Computed values

Crystal, Case, Method, Remark, Result
the reaction Al(acac)(CH3)* → Al(CH3)* + acac* on Rh(100), acac: acetylacetonate, harmonic transition-state theory on optB88-vdW//rev-vdW-DF2, the same calculation in rev-vdW-DF2 missed its lab check on barriers, lg(k_fwd/s⁻¹) at 200 °C 1.2; lg(k_fwd/s⁻¹) at 300 °C 3.4; lg(k_fwd/s⁻¹) at 400 °C 4.9; log10 of the backward rate constant in site⁻¹ s⁻¹ at 300 °C and unit coverages 8.1
the reaction N2H4* + Cl* → NH2NH* + HCl* on Ir(111) precovered with 7.8 Cl per nm², 1.03 nm² cell, harmonic transition-state theory on rev-vdW-DF2, "this method missed its lab check on clean surfaces' barriers; the layer rearranges into a higher form than its reference, and a lower one may exist; the barrier may be too high, as the path starts above the reactants' lowest state; the search may have missed a lower arrangement of the layer", "log10 of the forward rate constant in s⁻¹ at 200 °C, per site at unit coverages 3.6; log10 of the forward rate constant in s⁻¹ at 300 °C, per site at unit coverages 5.4; log10 of the forward rate constant in s⁻¹ at 400 °C, per site at unit coverages 6.6"